DFT results

Crystal & Space group & Case & Method & Result \\
\hline
orthorhombic ScHfZr & No. 63 & partner: GaN(10-10), face: (0 1 0) & r2SCAN+rVV10 & r2SCAN+rVV10 work of adhesion to GaN(10$\bar{1}$0) 3.84 J m⁻²; ratio of work of adhesion to work of cohesion for the interface with GaN(10$\bar{1}$0) (DFT, r2SCAN+rVV10) 1.05; interface energy γ$_{int}$ on GaN(10$\bar{1}$0) from r²SCAN+rVV10 0.08 J m⁻² \\
tetragonal Zr$_{2}$MoIn & No. 123 & - & r2SCAN+rVV10 & r2SCAN+rVV10 work of adhesion to GaN(10$\bar{1}$0) 2.40 J m⁻²; ratio of work of adhesion to work of cohesion for the interface with GaN(10$\bar{1}$0) (DFT, r2SCAN+rVV10) 0.71 \\